| formula | symmetry | functional | remark | enthalpy of mixing ΔH_mix from the Cmmm end members Ba₂SrTi₃O₉ and Ba₂SrHf₃O₉ [meV per atom] |
|---|---|---|---|---|
| TiHf₂SrBa₂O₉ | Cmmm | PBEsol | doubtful: the cell and its end members may not have kept one structure | 5.345 |
| Ti₂HfSrBa₂O₉ | Cmmm | LDA | doubtful: it includes the strain energy of another functional's geometry | 11.46 |